Calculated properties

Crystal  Symmetry  System  Functional  Calculated electronic band gap [eV]  experimental value
hexagonal ZnSe (10-10) surface  -  13.8 Å film  HSE06@PBE  2.65  bulk ZnSe (wurtzite, P63mc): band gap 2.8 eV (300 K, direct)
PtIrSi2 (0 1 0) surface  No. 11  7.2 Å film  LDA (VWN)  0.00  -
FeCo2Si  No. 225  -  PBE  0.00  -
Ti2N2O (0 1 0) surface  No. 36  12.0 Å film  PBEsol  2.02  -
ZnGeBr6  No. 146  nanosheet, 2 layers  PBE+D3(BJ)  1.40  -
ordered In0.5Ga0.5P0.5Sb0.5  No. 8  -  PBE+D3  0.00  -
AuCoSi2 (0 1 0) surface  No. 31  16.4 Å film  PW91  0.00  -
SiO2 (0 1 0) surface  No. 9  4.4 Å film  PBE  5.38  bulk SiO2 (amorphous): band gap 8.9 eV (approximate)